Within rev-vdW-DF2, tetragonal selenious anhydride (space group P4$_{2}$/mnm) is found to have a bulk modulus K of 162 GPa.

Within SevenNet-l3i5 (machine-learned potential), ScPd6Sb (space group P4/mmm) is found to have a bulk modulus K of 156 GPa.

LaTlS2 (space group R-3m) (on the lattice of LaTlSe2) was studied in DFT (PBEsol), where its bulk modulus K equals 29 GPa.

Within DFT (PBEsol), orthorhombic SnAlLiSc (space group Pmmm) (on the lattice of ScAgAlSn) is found to have a bulk modulus K of 62 GPa.

tetragonal La$_{4}$O$_{3}$ (space group I4/mmm) was studied in MACE-MPA-0 (machine-learned potential), where its bulk modulus K equals 109 GPa.

Within PET-OMat-S (machine-learned potential), orthorhombic Au$_{3}$Ni$_{4}$Co (space group Cmmm) is found to have a bulk modulus K of 170 GPa.

Within PET-OMAD-S+D3(BJ) (machine-learned potential), trigonal BiSb$_{5}$Te$_{9}$ (space group P3m1) is found to have a bulk modulus K of 47 GPa.

Within MACE-MPA-0 (machine-learned potential), tetragonal Al$_{3}$Co$_{2}$Fe (space group I4/mmm) (I4/mmm order with 67% unlike pairs) is found to have a bulk modulus K of 185 GPa.

tetragonal GaInB$_{2}$N$_{4}$ (space group I$\bar{4}$2m) was studied in MACE-MPA-0 (machine-learned potential), where its bulk modulus K equals 219 GPa.

orthorhombic Ni$_{6}$PtFe$_{5}$ (space group Immm) was studied in EAM (force field), where its bulk modulus K equals 158 GPa.

Within SevenNet-l3i5 (machine-learned potential), LiCe2RuO6 (space group C2/m, No. 12) is found to have a bulk modulus K of 102 GPa.

TaPt3 (space group Pmmn) (on the lattice of TaAu3) was studied in HSE06 hybrid DFT, where its bulk modulus K equals 149 GPa.

Within DFT (PBEsol), tetragonal SnCu$_{4}$Sb (space group P4mm) is found to have a bulk modulus K of 109 GPa.

trigonal CoFeBaO$_{6}$ (space group P312) (at 1.5 GPa) was studied in CHGNet 0.3.0 (machine-learned potential), where its bulk modulus K equals 84 GPa.

Within SevenNet-0 (machine-learned potential), monoclinic TlSeO$_{2}$F (space group P2$_{1}$/m) is found to have a bulk modulus K of 10 GPa.

Within MACE-MPA-0 (machine-learned potential), double perovskite WCdBa$_{2}$O$_{6}$ is found to have a bulk modulus K of 110 GPa.

cubic Ir$_{4}$ScMg (space group F$\bar{4}$3m) (on the lattice of MgYIr4) was studied in DFT (PBEsol), where its bulk modulus K equals 189 GPa.

Within PET-OMAD-S (machine-learned potential), monoclinic HfAg$_{2}$Ba$_{2}$Se$_{4}$S (space group Cm) is found to have a bulk modulus K of 57 GPa.

Within r2SCAN meta-GGA, tetragonal Ti$_{2}$Mn$_{2}$CSi$_{2}$ (space group I4/mmm) (on the lattice of Mn2Zr2CSi2) (remark: doubtful) is found to have a bulk modulus K of 107 GPa.

Within PET-OMat-S (machine-learned potential), tetragonal Al$_{4}$Ni$_{2}$CoZr (space group P4/mmm) is found to have a bulk modulus K of 133 GPa.

Within r2SCAN meta-GGA, FeSn5 (space group I4/mcm) is found to have a bulk modulus K of 57 GPa.

ScMnGe (space group P4/nmm) was studied in DFT-LDA, where its bulk modulus K equals 123 GPa.

orthorhombic CoIr$_{2}$W (space group Ama2) was studied in DFT (PBEsol), where its bulk modulus K equals 353 GPa.

Within PET-OMat-S (machine-learned potential), ZnCu2GeSe4 (space group I-4) is found to have a bulk modulus K of 61 GPa.

Within HSE06 hybrid DFT, half-Heusler PbPtHf (space group F$\bar{4}$3m) is found to have a bulk modulus K of 144 GPa.

Within DFT (PBEsol), CaSb4 (space group P21/c) is found to have a bulk modulus K of 27 GPa.

rocksalt indium monophosphide (at 1 GPa) was studied in DFT (PBEsol), where its bulk modulus K equals 90 GPa. In the lab, InP (NaCl, Fm-3m) shows a bulk modulus of 130 GPa (high-pressure phase, extrapolated to zero pressure, ADXD).

Within PET-OMat-S+D3(BJ) (machine-learned potential), GeGaSbSe (space group P3m1) is found to have a bulk modulus K of 34 GPa.

Within r2SCAN meta-GGA, tetragonal Cu$_{4}$Cd$_{3}$Rh (space group I4/mmm) is found to have a bulk modulus K of 120 GPa.

cubic In$_{4}$Ir (space group Im$\bar{3}$m) was studied in r2SCAN meta-GGA, where its bulk modulus K equals 85 GPa.

Within DFT (PBEsol), orthorhombic ZnCd$_{3}$Se$_{3}$Te (space group Pmm2) is found to have a bulk modulus K of 52 GPa.

tetragonal InAlMn$_{2}$ (space group P4/mmm) was studied in r2SCAN meta-GGA, where its bulk modulus K equals 82 GPa.